Simulation summary

## Pt2CuAl [I4/mmm]
r2SCAN+rVV10 results
ΔH_f: -0.75 eV/atom